DFT results

(0001) cleavage through a layer of substitutional Pt on Ru sites in Ru (P6₃/mmc) (Γ_Pt = 3.95 nm⁻² (1 per 4 primitive 2D cells), cell charge q = 0, cleavage between atomic planes spaced by 2.13 Å, pre-cleavage state with Pt in the host) was studied in r2SCAN, where its Bader charge on Pt equals -0.55 e, its minimum Pt-Ru distance equals 2.678 Å and its expansion perpendicular to the sheet equals -0.01 Å.
A surface Pt atom (bonded to 9 Pt, and to Cl of the adsorbate; 1.2 Å below the adsorbate-free surface's top heavy atom) beside reacted SiMe3Cl (split into C3H9Si (on O) and Cl (on Pt)) on Pt(111) with one fcc-bound O atom per four top-layer Pt atoms (2×2 periodicity) (surface concentration Γ = 0.94 nm⁻²) was studied in r²SCAN on r²SCAN+rVV10 geometries (remark: other products may be lower), where its Pt Bader charge (ground state) equals 0.11 e and its net Bader charge of the core-ionized platinum atom, core-hole charge included equals 0.13 e.